Simulation summary

formula; symmetry; system; method; result
HgUO4; R-3m; temperature: 600, doping: 20; a constant relaxation time in r2SCAN with spin-orbit coupling; "n-type Seebeck coefficient S (CRTA, n = 10²⁰ cm⁻³, T = 600 K) -452 μV/K; p-type Seebeck coefficient S (CRTA, p = 10²⁰ cm⁻³, T = 600 K) 383 μV/K"
LiTlO (lithium thallium oxide); No. 166; -; rev-vdW-DF2; net spin moment 0.00 μ_B/atom